Simulation summary

amorphous SiO2 with 4.1 OH per nm², trichloro(cyclopentadienyl)hafnium adsorbed on a full inhibitor layer of acetic acid (bound by AcOH + OH* → C2H3O2* + H2O; 3.4 per nm²), 1.45 nm² cell; transition-state theory on r2SCAN+rVV10 (remark: not checked against measurements; one patch of a glass that a learned potential made; the slab has a lower form; with estimated vibrations); molecular desorption activation energy from the local Arrhenius slope at 250 °C: 0.87 eV; log₁₀ of the Arrhenius prefactor for desorption of the intact molecule, in s⁻¹, at 250 °C: 19.5; log10 of the molecular desorption rate constant in s⁻¹ at 150 °C: 9.1; log10 of the molecular desorption rate constant in s⁻¹ at 250 °C: 11.1; log10 of the molecular desorption rate constant in s⁻¹ at 350 °C: 12.5